Simulation summary

- LaIr₁₂B₆ (R3̄m, no. 166): r2SCAN meta-GGA Re(ε) at 633 nm 3.4, Im(ε) at 633 nm 30
- BaPt₄B (P6/mmm, no. 191): r2SCAN meta-GGA Re(ε) at 633 nm 0.97, Im(ε) at 633 nm 20
- Y2MnAg (P4/mmm): r2SCAN meta-GGA Re(ε) at 633 nm -5.1, Im(ε) at 633 nm 7.8
- LaSe₂S (Cmcm, no. 63): r2SCAN+rVV10 Re(ε) at 633 nm -5.7, Im(ε) at 633 nm 1.7
- Mg₂Pd₅Si (Pbam, no. 55): r2SCAN meta-GGA Re(ε) at 633 nm -12, Im(ε) at 633 nm 21
- Hf2RuPd (Fm-3m): r2SCAN meta-GGA Re(ε) at 633 nm -3.6, Im(ε) at 633 nm 8.8
- Fe₄Co₃ (R3̄m, no. 166): r2SCAN meta-GGA Re(ε) at 633 nm -5.4, Im(ε) at 633 nm 19
- La₄Ag₃Ga (P4/mmm, no. 123): r2SCAN meta-GGA Re(ε) at 633 nm -4.8, Im(ε) at 633 nm 15
- FeRu₃Si₂ (P4/mmm, no. 123): r2SCAN meta-GGA Re(ε) at 633 nm 8.8, Im(ε) at 633 nm 20
- Sc₂CuAl₃ (P6₃/mmc, no. 194): r2SCAN meta-GGA Re(ε) at 633 nm -2.3, Im(ε) at 633 nm 19
- ScFeCoSi2 (I-4m2): r2SCAN meta-GGA Re(ε) at 633 nm -0.91, Im(ε) at 633 nm 13
- Ag3Ga8 (Pm-3m): r2SCAN meta-GGA Re(ε) at 633 nm -30, Im(ε) at 633 nm 20
- CoPt₃Te₈ (C2/m, no. 12): r2SCAN+rVV10 Re(ε) at 633 nm 1.3, Im(ε) at 633 nm 27
- Ta2Rh5Pt (Pbam): r2SCAN meta-GGA Re(ε) at 633 nm 27, Im(ε) at 633 nm 36
- PdInSn (Fmmm, no. 69): r2SCAN meta-GGA Re(ε) at 633 nm -10, Im(ε) at 633 nm 24
- Sc₄AuZnC₂ (P6̄m2, no. 187): r2SCAN meta-GGA Re(ε) at 633 nm 8.3, Im(ε) at 633 nm 17
- Zr2Pd5Pt (Pbam): r2SCAN meta-GGA Re(ε) at 633 nm 33, Im(ε) at 633 nm 41
- Mo₂IrB₂ (Immm, no. 71): r2SCAN meta-GGA Re(ε) at 633 nm -1.7, Im(ε) at 633 nm 29
- Ta₆NiRh (Pm3̄, no. 200): r2SCAN meta-GGA Re(ε) at 633 nm -5.0, Im(ε) at 633 nm 39
- NdPt4Ge12 (Im-3): r2SCAN meta-GGA Re(ε) at 633 nm 2.2, Im(ε) at 633 nm 16
- Sc2CoZn3 (R-3m): r2SCAN meta-GGA Re(ε) at 633 nm -8.4, Im(ε) at 633 nm 19
- Nb₄AuGeC₂ (P6̄m2, no. 187): r2SCAN meta-GGA Re(ε) at 633 nm -1.1, Im(ε) at 633 nm 21
- YZrIr (Pnma, no. 62): r2SCAN meta-GGA Re(ε) at 633 nm 4.1, Im(ε) at 633 nm 16
- La₅Zn₄Ge (P4/mmm, no. 123): r2SCAN meta-GGA Re(ε) at 633 nm -3.4, Im(ε) at 633 nm 22